Computed values

Ti<sub>2</sub>TaAl<sub>5</sub> [#123], neutral Ta vacancy defect, supercell size: 32 atoms, reference: pure elements; PET-OMAD-S (machine-learned potential); E<sub>form</sub> 1.34 eV
ordered MoSSe<sub>0.5</sub>Te<sub>0.5</sub> [#156], neutral S antisite on the Se site, supercell size: 24 atoms, reference: pure elements; LDA (remark: doubtful: it includes the strain energy of another functional's geometry); E<sub>form</sub> -0.66 eV
ordered Ge<sub>0.25</sub>Si<sub>0.75</sub>O<sub>2</sub> [#65], neutral O vacancy defect (site 1 of 3), supercell size: 24 atoms, reference: pure elements; MACE-MPA-0 (machine-learned potential); E<sub>form</sub> 6.99 eV
monoclinic barium bismuthate [#12], neutral Bi vacancy defect (site 1 of 2), supercell size: 30 atoms, reference: pure elements; r2SCAN (remark: doubtful: it includes the strain energy of another functional's geometry); E<sub>form</sub> 4.58 eV
octalithium plumbate [#148], neutral native Li interstitial, supercell size: 30 atoms, reference: pure elements; vdW-DF-cx; E<sub>form</sub> -0.44 eV
hcp ruthenium, neutral single vacancy, supercell size: 36 atoms, reference: pure elements; MACE-MPA-0 (machine-learned potential); E<sub>form</sub> 2.85 eV
ordered Ga<sub>0.5</sub>Al<sub>0.5</sub>P<sub>0.5</sub>Sb<sub>0.5</sub> [#156], neutral Sb antisite on the P site, supercell size: 36 atoms, reference: pure elements; PBE (remark: doubtful: it includes the strain energy of another functional's geometry); E<sub>form</sub> 0.64 eV
Pt<sub>3</sub>Al [#127], neutral Al vacancy defect, 32-atom supercell, Pt-rich conditions; r2SCAN (remark: doubtful: it includes the strain energy of another functional's geometry); E<sub>form</sub> 0.63 eV
beta-tin Si [I41/amd], neutral H interstitial, 32-atom cell, from the pure elements; MACE-MPA-0 (machine-learned potential); E<sub>form</sub> 0.66 eV
TaNb<sub>2</sub>P<sub>3</sub> [#8], neutral Nb vacancy defect (site 2 of 4), supercell size: 36 atoms, reference: pure elements; WC (remark: doubtful: it includes the strain energy of another functional's geometry); E<sub>form</sub> 4.63 eV
Re2RuPtSi2 [Pmn21], neutral Pt vacancy, 24-atom cell, from the pure elements; PBEsol; E<sub>form</sub> 1.59 eV
ordered MoSe<sub>0.25</sub>Te<sub>1.75</sub> [#156], neutral Mo antisite on the Te site (site 5 of 7), supercell size: 36 atoms, reference: pure elements; LDA (remark: doubtful: it includes the strain energy of another functional's geometry); E<sub>form</sub> 4.19 eV
MgTiTa<sub>2</sub>O<sub>8</sub> [#3], neutral native O interstitial, supercell size: 24 atoms, reference: pure elements; r2SCAN; E<sub>form</sub> 2.02 eV
RbMgBO<sub>3</sub> [#194], neutral Mg vacancy defect, supercell size: 36 atoms, reference: pure elements; LDA (remark: doubtful: it includes the strain energy of another functional's geometry); E<sub>form</sub> 5.62 eV
HfSnSi<sub>2</sub>O<sub>8</sub> [#119], neutral O vacancy defect (3-fold site), supercell size: 36 atoms, reference: pure elements; MS2 (remark: doubtful: it includes the strain energy of another functional's geometry); E<sub>form</sub> 5.51 eV
BiTaS<sub>4</sub> [#8], neutral Bi vacancy defect, supercell size: 36 atoms, reference: pure elements; r2SCAN+D3(BJ); E<sub>form</sub> 1.76 eV